Formula & Symmetry & Functional & Result \\
\hline
CdICl & No. 11 & r2SCAN+rVV10 & effective mass of holes in the b direction 0.30 m0; hole effective mass at 9° from the c axis 2.0 m0; hole effective mass at 9° from the a* axis 13 m0 \\
Ba₂Au₅Ga & No. 107 & r²SCAN & ħω_p 4.16 eV; root mean square (RMS) electron velocity on the Fermi surface 7.09 ×10⁵ m/s; figure of merit ρ_0λ 21.2 ×10⁻¹⁶ Ω m²; plasma frequency along the direction where it is lowest 2.85 eV; maximum Drude plasma frequency 4.68 eV; electrical resistivity times electron mean free path (ρ·λ) for transport along the best axis 17.4 ×10⁻¹⁶ Ω m² \\
PbTe₂ & No. 140 & r2SCAN+rVV10 & Fermi-level density of states g(E_F) in the presence of SOC 0.07 per eV per atom \\
OsBr₂Cl₈ & No. 12 & r2SCAN+rVV10 & density of electronic states at ε_F 0.26 per eV per atom \\
Sc3GaAl2 & P4/mmm & r²SCAN & imaginary part of the interband dielectric function at 0.5 eV 11; imaginary part of the interband dielectric function at 0.75 eV 14; imaginary part of the interband dielectric function at 1 eV 19; imaginary part of the interband dielectric function at 1.25 eV 28; imaginary part of the interband dielectric function at 1.5 eV 40; imaginary part of the interband dielectric function at 2 eV 29 \\
KGdMnSe3 & Cmcm & r2SCAN+rVV10 & conduction-band effective mass along c 2.9 m0; electron mass parallel to the a-axis 3.0 m0; b-axis electron effective mass 20 m0 \\
Ge₅AsTe₄ & No. 139 & r2SCAN+rVV10 & real permittivity ε′ at 633 nm -34; imaginary part of the dielectric constant at a wavelength of 633 nm 40 \\
Sr₃Pd₄Ge₄ & No. 217 & r²SCAN & ΔE_f -0.69 eV/atom \\
Sc6Co5Cu & Immm & r²SCAN & density of electronic states at ε_F 0.40 per eV per atom \\
AgNiCoF6 & C2/c & r2SCAN+U & bulk modulus B_0 55 GPa \\
La₄YTe₇ & No. 8 & r2SCAN+rVV10 & electric field gradient V_zz at Y -0.32 ×10²¹ V/m²; η of the EFG at Y 0.42 \\
SrLa₄Si₃O₁₃ & No. 173 & r2SCAN + SOC & valence-band spin-splitting energy 0.00 meV; conduction-band spin splitting 0.00 meV \\
La₂Ni₄AgSn₃ & No. 115 & r²SCAN & Fermi-level density of states g(E_F) in the presence of SOC 0.71 per eV per atom \\
NaCaAs & No. 62 & r²SCAN & calculated smallest valence-to-conduction band separation at the same k-point 1.73 eV \\
Tl3HoSb2S6 & C2/m & r2SCAN+rVV10 & mean Tl Bader volume 29.1 Å^3; mean Ho Bader volume 15.4 Å^3; mean Sb Bader volume 20.0 Å^3; mean S Bader volume 27.2 Å^3 \\
CeAu₄Zn₂ & No. 139 & r²SCAN & relative change in magnetic moment per unit volumetric strain, (dM/M)/(dV/V) 0.95; hydrostatic bulk modulus 111 GPa \\